{"formula": "reaction Rh(hfac)* + O* → Rh* + CF3C(O)2CHC(CF3)O* on Rh(111)", "case": "hfac: hexafluoroacetylacetonate", "xc": "optB88-vdW//rev-vdW-DF2", "remark": "the same calculation in rev-vdW-DF2 missed its lab check; the saddle is only one stage's, and another may be higher; DFT didn't follow the whole path", "activation energy relative to the separately adsorbed reactants [eV]": 1.49}
{"formula": "bond cleavage in gaseous ReO3Br⁻ yielding ReO2Br⁻ and a neutral O atom", "xc": "ωB97M-V//ωB97X-D3(BJ)", "remark": "not checked against measurements; unsure, as CCSD(T) disagrees", "0 K dissociation energy [eV]": 5.24}
{"formula": "Ru in bcc Mo at the Σ = 3 symmetric tilt boundary, GB plane (111), rotation axis [1-10]", "case": "substituting on the most compressed Mo site, one solute atom per 0.69 nm²", "xc": "r2SCAN meta-GGA", "remark": "this method missed its lab check", "energy change on moving the solute from a substitutional site in bulk Mo to the segregation site [eV]": -1.18}
{"formula": "CHCCCHCHC* on O-precovered Ir(211), 5.5 O nm⁻²", "case": "1.09 nm² cell", "xc": "rev-vdW-DF2", "adsorbate net charge from Bader charge analysis [e]": -0.58, "change in work function due to adsorption [eV]": -0.79, "highest harmonic vibrational frequency of the adsorbate [cm-1]": 3108}
{"formula": "interstitial-type H defect near the boundary of non-crystalline Al2O3 on non-crystalline InGaZn4O7", "case": "2.2 Å into the amorphous InGaZn4O7 from interface 1, bonded to 1 O at charge +1, bonded to 2 Ga at charge -1", "xc": "HSE06 hybrid DFT", "remark": "one site in one model", "spin-only total magnetic moment of the supercell, charge state -1 [μB]": 0.00, "d_min of the H atom (bond to Ga, q = -1) [Å]": 1.67, "intrinsic atomic orbital (IAO) partial charge of H in charge state -1 [e]": -0.23}
{"formula": "a-SiO2 (4.1 OH/nm²)", "case": "surface O atom (bonded to 2 Si, and to Al of the adsorbate; 1.0 Å below the adsorbate-free surface's top heavy atom) beside intact adsorbed AlMe2(OiPr), coverage 0.69 per nm²", "xc": "PBEsol ΔSCF on r²SCAN+rVV10 geometries", "remark": "its lab check passed, but had no case like this; one small patch, and a learned potential made the glass; the surface is metastable, as it has a lower form; at best metastable, as a reacted form is lower", "O 1s core ionization energy (relative to the vacuum level of the surface with no adsorbate, calibrated using one experimental peak) [eV]": 537.71, "ΔE_B(O 1s) relative to the substrate line [eV]": -0.45}
{"formula": "amorphous In-Ga-O with In:Ga = 1:5", "case": "In atom (bonded to 6 O at 2.13 to 2.64 Å), defect-free, quenched sample 2", "xc": "r2SCAN meta-GGA", "remark": "such values missed their lab check, which had only other elements; a learned potential made the glass", "¹¹⁵In quadrupolar coupling constant C_Q [MHz]": 290, "quadrupolar asymmetry": 0.40}
{"formula": "single Rh adatom on the Ni(111) surface", "xc": "r²SCAN+rVV10", "remark": "this method missed its lab check on metal adatoms", "E_ads (vs. isolated atom, negative = bound) [eV]": -4.163}
{"formula": "wurtzite GaN with Sc on 50% of the cation sites, with the dopants filling whole columns along c", "case": "stress-free, Ga24Sc24N48 cell", "xc": "DFT-LDA", "remark": "the same calculation in r2SCAN+rVV10 missed its lab check", "ε_∞,⊥": 6.36, "ε_zz^∞ (z ∥ c)": 6.54}
{"formula": "O vacancy near the a-Al2O3/ZnO(11-20) interface", "case": "0.5 Å into the amorphous Al2O3 from interface 1, total charge 0, reaction: the O vacancy + H2 → 2 H on its cations", "xc": "r2SCAN meta-GGA", "remark": "one path at one site in one model; the products have a lower arrangement; not checked against measurements", "relative energy of the final state (zero: separated neutral site and H2 gas molecule) [eV]": -0.17}
{"formula": "bare W(110) slab", "case": "surface W atom (bonded to 10 W, and to O of the adsorbate; 0.1 Å above the adsorbate-free surface's top heavy atom; one of 2 alike) beside the adsorbed product of the step MoO2Cl* → MoO2* + Cl* (earlier: MoO2Cl2 dissociates at its bond to Cl), coverage 0.88 per nm²", "xc": "PBEsol ΔSCF on r²SCAN+rVV10 geometries", "remark": "its lab check passed, but had no case like this; the product may have lower forms", "W 4f7/2 core-electron binding energy (CEBE) from E_F on a scale anchored to one measured line [eV]": 31.42, "ΔE_B(W 4f7/2) relative to the substrate line [eV]": 0.03}
{"formula": "F-terminated monoclinic HfO2(001) (7.6 bridging F/nm²)", "case": "surface Hf atom (bonded to 4 O and 2 F, and to F of the adsorbate; 0.9 Å below the adsorbate-free surface's top heavy atom) beside reacted HF (split into F (on Hf) and H (on O)), coverage 0.95 per nm²", "xc": "PBEsol ΔSCF on r²SCAN+rVV10 geometries", "remark": "its lab check passed, but had no case like this; one of several forms of this termination; the surface is metastable, as it has a lower form; other products may be lower; less sure for a transition metal in a compound", "ΔE_B(Hf 4f7/2) relative to the substrate line [eV]": 0.47}
{"formula": "gas-phase reaction Si(CH3)3(N(CH3)2) + SiH3OH → Si(CH3)3(OSiH3) + HN(CH3)2", "case": "second reactant: a molecular model of a lone silanol, in its smallest model; surface modeled: silica", "xc": "PW6B95-D3(BJ)//ωB97X-D3(BJ)", "remark": "not checked against measurements", "enthalpy of reaction at 298 K [kJ/mol]": -70.6}
{"formula": "fully passivated Si(100)-2×1 with one NH2 on each dimer atom along one side of the row and one H on each along the other", "case": "band of the Si-H stretch of SiH bonded to three Si (2 modes per cell) at the reacting site before the step N-H* + MoO2Cl2 → N-MoO2Cl* + HCl, 1.2 nm² cell", "xc": "rev-vdW-DF2", "remark": "not checked against measurements", "I_IR per cell (E ⊥ surface) [km/mol]": 43}
{"formula": "bare α-Al2O3 (0001) substrate", "case": "I atom (bonded to Hf, and to Al of the surface; one of 3 alike) of intact adsorbed HfI4, coverage 0.73 per nm²", "xc": "PBEsol ΔSCF on r²SCAN+rVV10 geometries", "remark": "not checked against measurements; at best metastable, as a reacted form is lower", "E_B(I 3d5/2) − E_B(I 3d5/2, I bonded to Hf in HfI4 gas) [eV]": -1.37}
{"formula": "the gas-phase dissociative electron attachment e⁻ + AlCl2(NMe2) → AlCl2⁻ + NMe2", "xc": "r²SCAN-D4//ωB97X-D3(BJ)", "remark": "not checked against measurements", "thermochemical reaction threshold ΔE(0 K) [eV]": 1.60}
{"formula": "H–O bond scission of OH* to H* + O* over the Al/Rh termination of RhAl(110)", "xc": "rev-vdW-DF2", "remark": "not checked against measurements", "reaction energy with each species adsorbed separately [eV]": -0.38}
{"formula": "amorphous Ga-Zn oxide (Ga:Zn = 1:1)", "case": "O atom (neighbours Ga at 1.88 Å (which has 4 O), Zn at 1.93 Å (4 O), Ga at 1.96 Å (5 O)), defect-free, quenched sample 1", "xc": "r²SCAN ΔSCF", "remark": "not checked against measurements; a learned potential made the glass", "O 1s core-level binding energy shift relative to the O average in the defect-free film [eV]": -0.15}
{"formula": "fluorinated m-ZrO2(-111) with 18.0 F/nm²", "case": "ligand transfer F* + BCl3 → Cl* + BFCl2, which hands Cl to a top Zr atom (originally bonded to 5 F and 3 O), 1.33 nm² cell", "xc": "HSE06-D3(BJ)//r²SCAN+rVV10", "remark": "not checked against measurements; includes a rearrangement after desorption; the starting site has a lower form; the surface is metastable, as it has a lower form", "desorption energy (E_des) of the gas-phase product [eV]": -0.20}
{"formula": "a-InGaZnO (In:Ga:Zn = 2:1:1)", "case": "O atom (bonded to 3 In at 2.04 to 2.17 Å), defect-free, quenched sample 7", "xc": "LAK on r²SCAN geometries", "remark": "such values missed their lab check; a learned potential made the glass; the sign means little, as η is near 1", "oxygen-17 quadrupolar coupling C_Q [MHz]": -4.51}
{"formula": "gaseous ZnMe(OAc)", "case": "name: (acetato)(methyl)zinc", "xc": "ωB97X-D3(BJ)", "center-to-ligand Zn-C separation [Å]": 1.938, "center-to-ligand Zn-O separation [Å]": 2.050, "θ(C–Zn–O) [degrees]": 148, "O–Zn–O interatomic angle [degrees]": 64}
{"formula": "otherwise clean Si(001)-2×1 in which the first atom's dimer partner is one P atom", "case": "reaction Cl* + H* → HCl(g) (recombinative desorption) at neighbouring atoms of two dimers in one row (Si-Cl and Si-H), 2.36 nm² cell", "xc": "HSE06-D3(BJ)//r²SCAN+rVV10", "remark": "not checked against measurements", "reaction energy ΔE_r to the isolated products [eV]": 2.95}
{"formula": "(100) face of copper with one iodine atom incorporated substitutionally in its first atomic layer", "case": "I relaxes off the site", "xc": "r²SCAN+rVV10 on rescaled rev-vdW-DF2 geometries", "remark": "the same calculation in rev-vdW-DF2 missed its lab check on pure metals; metastable, as the impurity lies lower away from the site", "ΔE for host + HI(g) → host with I replacing one Cu + ½ H2(g) + Cu(s) [eV]": -1.53, "segregation energy E_seg with respect to the same type of site at a depth of 5.4 Å (negative if this site is favoured) [eV]": -4.20}
{"formula": "aqueous cleavage of the Sn-O bond of Sn(OH)3-OIn(OH)2(H2O) (a cluster model of an oxide of In, Ga, Zn or Sn, such as IGZO or ITO) by water", "case": "3 further explicit waters, in pure water, hydrolysis", "xc": "LC-ωPBE-D3(BJ)/SMD//B3LYP-D4", "remark": "this method missed its lab check; the change with temperature is unreliable; the metal has fewer neighbors than in many solids, so may react far more easily than its film; the metal may hold too few waters; ωB97M-V's barriers on metals are below measured ones; forms with a further bridge, which can be much lower, were left out", "per-bond log10 TST rate (rate in s⁻¹) in water alone at T = 80 °C": 5.3, "per-bond log10 TST rate (rate in s⁻¹) in water alone at T = 160 °C": 6.6}